DFT results

- bare (110) facet of InP, etch step *InF + F2(g) → *InF-F + F (on 1 P), where F is shared with In (F2 splitting its F-F bond; once the site has reacted with 1 F2), A = 1.47 nm² per surface cell: r²SCAN+rVV10 change in zero-point energy on adsorption, before reaction 0.02 eV, zero-point contribution to the reaction energy, referenced to the separated reactants and taken to the product 0.04 eV
- (NH2 + H)/Si(100)-(2×1) (one pair on each dimer, every NH2 on the same side of the row), etch step (*Si)2(*SiH)Si(NH2) + HBr(g) → (*Si)2(*SiH)SiBr + NH3(g) (HBr replacing NH2), 1.18 nm² slab model: r²SCAN+rVV10 (remark: a proton is already shared or passed in the adsorbed state) vibrational zero-point correction to ΔE_ads of the unreacted molecule 0.2 eV
- otherwise H-saturated diamond(001)-2×1 slab, reaction BH3(g) → BH2* + H* (dissociative adsorption) at the two atoms of one dimer (bare C and bare C), lateral cell area of 1.01 nm²: r²SCAN+rVV10 zero-point vibrational contribution to ΔE_ads in the pre-reaction state 0.03 eV, ΔE_ZPE of the product state, referenced to the separated reactants 0.22 eV
- β-Si3N4(0001) with 6.0 NH2 and 6.0 NH per nm², etch step (*N)2(*NH)SiCl + HF(g) → (*N)(*NH)SiClF + *NH (HF breaking the Si-N back bond (to *N)), 1.50 nm² cell: r²SCAN+rVV10 vibrational zero-point correction to ΔE_ads of the unreacted molecule 0.05 eV, vibrational zero-point correction to the product energy with respect to the infinitely separated reactants 0.12 eV
- F-terminated bixbyite In2O3(111) (3.4 F nm⁻²), ligand transfer F* + Al(CH3)3 → CH3* + AlF(CH3)2, which hands CH3 to a top In atom (originally bonded to 3 O and 3 F; already with 1 CH3 in place of as many F), A = 1.78 nm² per surface cell: r²SCAN+rVV10 (remark: the reagent may bind far more strongly at the surface's O) change in zero-point energy on adsorption, before reaction 0.02 eV
- hydroxylated monoclinic HfO2(-111), with 2.3 terminal OH, 2.3 bridging OH and 2.3 H2O per nm², reaction O-H* + SiCl4 → O-SiCl3* + HCl (first ligand exchange), 1.31 nm² cell: r²SCAN+rVV10 (remark: includes a rearrangement of the surface; other bonds change too; that state lies past the path's highest saddle) ΔZPE_ads (pre-reaction state) 0.05 eV
- OH-functionalized amorphous SiO2 at 4.1 OH/nm², etch step (*O)2SiCl2 + Cl2(g) → (*O)SiCl3 + *OCl (Cl2 breaking the Si-O back bond; once the site has reacted with 1 HCl), reacting Si: initial d(Si-O) = 1.60, 1.61 Å, d(Si-Cl) = 2.03, 2.04 Å, 1.61 Å bond broken, 1.45 nm² supercell: r²SCAN+rVV10 (remark: one patch of a glass that a learned potential made; one site of one small amorphous model; the surface is metastable, as it has a lower form) vibrational zero-point correction to ΔE_ads of the unreacted molecule 0.02 eV, vibrational zero-point correction to the product energy with respect to the infinitely separated reactants 0.00 eV